Simulation summary

* α-Al2O3(0001) bearing 15.3 bridging OH per nm² (hydroxylated), reaction O-H* + As(NMe2)3 → O-As(NMe2)2* + HNMe2 (first ligand exchange), slab area 1.37 nm² per cell: r2SCAN+rVV10 change in zero-point energy from the adsorbed initial state to the transition state 0.00 eV, change in zero-point energy from the separated reactants to the transition state 0.02 eV, zero-point vibrational energy (ZPVE) correction to the adsorption energy prior to reaction 0.03 eV, change in zero-point energy from isolated reactants to isolated products -0.03 eV
* gaseous Rh(OMe)3, name: trimethoxorhodium: binary-encounter-Bethe (BEB) theory on G0W0 levels//ωB97X-D3(BJ) (remark: not checked against measurements) ⟨σ_ion v⟩ for Maxwellian electrons at kT_e = 2 eV 6.4e-16 m³/s, ⟨σ_ion v⟩ for Maxwellian electrons at kT_e = 3 eV 4.6e-15 m³/s, ⟨σ_ion v⟩ for Maxwellian electrons at kT_e = 5 eV 2.8e-14 m³/s, ⟨σ_ion v⟩ for Maxwellian electrons at kT_e = 10 eV 1.4e-13 m³/s
* AlH3(N(CH3)3) adsorbed on Al/Sc-terminated Al3Sc(111) precovered with 2.5 (MeCp) per nm², cell cross-section 2.03 nm^2: optB88-vdW//rev-vdW-DF2 (remark: the same calculation in rev-vdW-DF2 missed its lab check on clean surfaces; the surface itself rearranges; the layer rearranges into a higher form than its reference, and a lower one may exist; it may split as it lands; may include a further rebuilding of the surface) adsorption energy, with more negative values meaning stronger binding -0.98 eV
* diffusion of the N vacancy along the Σ17 (410)[001] symmetric tilt grain boundary in rock-salt TiN: RPBE (remark: not checked against measurements) segregation energy of the defect from the TiN lattice interior (negative = trapped at the boundary) 0.26 eV
* Pca2₁ Hf0.5Zr0.5O2 with 3.12% Be on cation sites, compensated by vacancies on 1.56% of O sites, (001) layer, -2% biaxial strain, one quasi-random Zr16Hf15BeO63 structure, lowest polarization-inversion path found with no constraint on the path, 32 formula units: r2SCAN+rVV10 (remark: not checked against measurements) barrier height for polarization switching 28.2 meV per formula unit
* wurtzite AlN (space group P63mc), Sc on Al's site next to interstitial H, charge 0, spin 1/2, about Cs symmetry, nucleus: N with 4 Al at 1.89 to 1.93 Å and 1 H at 2.09 Å, 2.09 Å from the atom with the most spin, mean of 2 alike: r2SCAN on HSE06 geometries (remark: this charge is never the stable one) e²Qq/h (¹⁴N) 0.24 MHz, Voronoi atomic spin population ρ 0.071 electrons
* Mo3Al (space group Pm-3n, cubic), C trapped at a vacancy of Mo, C coordination: 4 Mo + 2 Al: r2SCAN (remark: not checked against measurements) Eb of interstitial C to the vacancy (no ZPE, Eb > 0 for attraction) 1.76 eV, Eb of interstitial C to the vacancy (with ZPE, Eb > 0 for attraction) 1.80 eV
* isolated F adatom on Al(110): r2SCAN+rVV10 closest Al separation at the diffusion saddle point (lowest-barrier hop) 1.75 Å, height above the topmost atom of the clean surface at the saddle point of the lowest-barrier hop 1.45 Å, Bader charge at the transition state of the lowest-barrier hop -0.97 e, magnitude of the adatom's Hirshfeld spin moment at the transition state of the lowest-barrier hop 0.00 μ_B
* the aqueous cleavage of the Si-N bond of Si(OSiH3)2(NH2)-NHSiH3 (a cluster model of silicon oxynitride) by two HF, 3 further explicit waters, etchant at 1 mol/L, its parts already together, associative path: ωB97M-V/C-PCM//B3LYP-D4 (remark: this method missed its lab check; probably overstates the barrier, as another protonated group would leave first; rough, as its top isn't a saddle; ωB97M-V's Si-N barriers are far below those from measured etch rates) free energy of activation ΔG_act (25 °C, max. rise from reactants or any prior minimum) 23.6 kJ/mol, lg(k/s⁻¹) per bond from Eyring theory at 25 °C and c(preassociated etchant) = 1 mol/L 8.7
* zinc-blende ZnS (space group F-43m), interstitial Au: r2SCAN (remark: a lower state may be missing) number of singly occupied orbitals in the +1 charge state 0.0, number of singly occupied orbitals in the 0 charge state 1, number of singly occupied orbitals in the -1 charge state 0.0
* Si(100)-(2×1), with one H on each dimer atom, band of the Si-C stretch of CH bonded to two C and Si (mixed with the motion of the slab's own bonds; one mode per cell) at the reacting site after the step Si-H* + CoCp2 → Si-C5H5* + CoH(C5H5), 1.2 nm² cell: r2SCAN+rVV10 (remark: the product may have lower forms; less sure, as it couples to atoms that were held) harmonic wavenumber 458 cm-1, harmonic vibrational frequency upon H-to-D isotopic substitution 429 cm-1
* baddeleyite-type hafnium oxide, complex formed by an Al atom occupying a Hf lattice site and a Sc atom occupying a Hf lattice site, charge -1, spin 1/2, about C1 symmetry, nucleus: Hf with 7 O at 2.03 to 2.28 Å, 3.68 Å from the atom with the most spin: HSE06 (remark: this charge is never the stable one; the isotropic part lacks core polarization) isotropic hyperfine coupling constant of ¹⁷⁷Hf -3.16 MHz, ¹⁷⁷Hf anisotropic hyperfine parameter b (A∥ = a + 2b) 0.95 MHz